Q: What does r²SCAN give for KAuCl2 (C2/m)?
A: The conduction-band effective mass is 0.69 m₀.

Q: What does HSE give for a neutral vacant S site (Va$_{S}$) (next to 1 Hf and 2 V) in a sheet of Hf$_{2}$VS$_{4}$Te$_{2}$ (cell size N$_{atoms}$ = 27)?
A: The density of states N(E) averaged over approximately E$_{F}$ ± 0.4 eV is 0.143 states/eV per atom, the spin polarisation near the Fermi level is 48.57 %, the total magnetic moment per cell is 6.999 μB and the largest atomic spin magnetic moment is 2.187 μB.

Task: estimate the r²SCAN result for Pt substituting for Ni in TiNi2Cu (P4/mmm) (6.25% Pt).
Answer: a-axis length 3.053 angstrom, c 5.224 angstrom, average of the 10 shortest interatomic distances from the doping site 2.600 angstrom and change in cell volume per atom 1.475 %

Q: What does PET-MAD-S 1.6+D3(BJ) (machine-learned potential) give for Mo$_{2}$SSe$_{2}$Te (C2/m, No. 12)?
A: The modulus of rigidity (Hill average) is 27.05 GPa, the E$_{VRH}$ is 65.75 GPa and the ν (Hill average) is 0.216.

Q: What does GGA-PBEsol give for Ca2ZnCdAsP (Pm)?
A: The conduction-band effective mass is 0.33 m₀.

Q: What does r²SCAN give for the HfZr$_{4}$Zn(110) surface (P4/mmm, No. 123) (6.6 Å thick layer)?
A: The surface energy per unit area is 1.60 J m⁻².

Task: estimate the HSE result for the (100) surface of La2Sc2Sb2P (I4/mmm) (9.6 Å film).
Answer: calculated energy gap 0.00 eV

Task: estimate the MACE-MPA-0 (machine-learned potential) result for Ti5N (C2/c).
Answer: elastic Debye temperature θ$_{D}$ 365.4 K

Task: estimate the HSE result for the (110) surface of Nb3SiN (Cmcm) (9.4 Å film) (remark: doubtful: it includes the strain energy of another functional's geometry).
Answer: surface energy per unit area 2.54 J m⁻²

Task: estimate the r²SCAN+rVV10 result for Sn incorporated on the Ge sublattice (Sn$_{Ge}$) (site 1 of 2) in Ge$_{3}$Te$_{4}$ (R$\bar{3}$m, No. 166) (1/12 substitution).
Answer: density of states N(E) averaged over approximately E$_{F}$ ± 0.4 eV 0.501 states/eV per atom

Task: estimate the HSE result for CaZnGe (P6$_{3}$/mmc, No. 194) (remark: doubtful: it includes the strain energy of another functional's geometry).
Answer: heat of formation -0.56 eV/atom

Q: What does mBEEF give for YPd2Sn (P63/mmc)?
A: The density of states N(E) averaged over approximately E$_{F}$ ± 0.2 eV is 0.456 states/eV per atom.

Q: What does GGA-PBEsol give for a neutral vacant Cs site (Va$_{Cs}$) (site 2 of 2) in Cs$_{2}$BrClF$_{2}$ (I4mm, No. 107) (cell size N$_{atoms}$ = 30)?
A: The total magnetic moment per cell is 1 μB and the largest atomic spin magnetic moment is 0.073 μB.

Task: estimate the r²SCAN result for N incorporated on the S sublattice (N$_{S}$) in a sheet of NiSeS (12.5% N doping) (remark: doubtful).
Answer: work function 5.22 eV

Task: estimate the HSE result for a neutral Se antisite on the Ge site (Se$_{Ge}$) (site 1 of 4) in Sn$_{4}$Ge$_{4}$SeTe$_{7}$ (P1, No. 1) (pure-element reservoirs, 32-atom supercell) (remark: doubtful: it includes the strain energy of another functional's geometry).
Answer: formation enthalpy 1.27 eV

Q: What does r²SCAN give for Ca$_{3}$TaNb$_{3}$N$_{8}$ (R$\bar{3}$m, No. 166)?
A: The density of states N(E) averaged over approximately E$_{F}$ ± 0.4 eV is 0.243 states/eV per atom.

Q: What does PBEsol+DMFT give for a (010)-oriented slab of Y$_{3}$FeAg (roughly 8 angstroms thick, using the ordered phase's crystallographic axes)?
A: The largest long-lived d-shell local moment in the paramagnetic state is 0.297 μB, the highest instantaneous on-site magnetic moment of the d electrons is 1.791 μB and the quasi-particle mass in units of the bare band mass is 1.108.

Q: What does PET-OMat-S (machine-learned potential) give for ZrTiV$_{2}$Mo$_{4}$N$_{8}$ (C2/m, No. 12)?
A: The volume is 10.0 Å³/atom.

Q: What does LDA give for Sn incorporated on the Ga sublattice (Sn$_{Ga}$) in chalcopyrite AgGaSe$_{2}$ (1/8 substitution) (remark: doubtful: it includes the strain energy of another functional's geometry)?
A: The ΔE$_{sub}$ is 1.38 eV.

Task: estimate the HSE result for Ga incorporated on the Zn sublattice (Ga$_{Zn}$) in Ir$_{3}$Zn$_{2}$ (R$\bar{3}$m, No. 166) (1/14 substitution).
Answer: density of states N(E) averaged over approximately E$_{F}$ ± 0.4 eV 0.382 states/eV per atom

Q: What does r²SCAN+D3(BJ) give for a neutral Pd vacancy (site 1 of 5) in Y3VPd12 (P4/mmm) (32-atom cell, from the pure elements) (remark: doubtful: it includes the strain energy of another functional's geometry)?
A: The formation enthalpy is 1.93 eV.

Task: estimate the r²SCAN result for BIn$_{3}$Sb$_{2}$As$_{2}$ (Cmm2, No. 35).
Answer: a-axis length 8.434 angstrom, lattice constant b 8.574 angstrom, c 6.008 angstrom, ρ$_{calc}$ 5.722 g cm⁻³, average nearest-neighbour interatomic distance 2.412 angstrom and mean interatomic distance between indium and its 4 nearest neighbouring atoms 2.735 angstrom

Task: estimate the GGA-PBEsol result for a neutral vacant As site (Va$_{As}$) (3-fold site) in Ba$_{2}$MgAl$_{2}$As$_{4}$ (C2/m, No. 12) (pure-element reservoirs, 36-atom supercell).
Answer: formation enthalpy 2.90 eV

Task: estimate the PBEsol+DMFT result for Ni incorporated on the Pt sublattice (Ni$_{Pt}$) in PtN$_{2}$O$_{2}$ (R$\bar{3}$m, No. 166) (1/7 substitution).
Answer: largest long-lived d-shell local moment in the paramagnetic state 0.632 μB and highest instantaneous on-site magnetic moment of the d electrons 1.304 μB